First-principles data

At the SCAN level, the ordered CsCl<sub>0.5</sub>I<sub>0.5</sub>(11-20) surface (space group R-3m, rhombohedral) (10.0 Å film) (remark: doubtful: it includes the strain energy of another functional's geometry) shows a surface energy of 0.17 J/m2.
At the DFT (PBE) level, the (11-20) surface of HfZr (space group P-6m2) (7.9 Å film) (remark: doubtful: it includes the strain energy of another functional's geometry) shows a surface energy of 1.77 J/m2.